Simulation summary

crystal  space group  functional  result
LuNiSi  Pnma  r2SCAN  total magnetic moment per atom 0.00 Bohr magnetons per atom
LaO4Pt2  P42/mmc, tetragonal  r2SCAN  cell volume per atom 14.5 Å³ per atom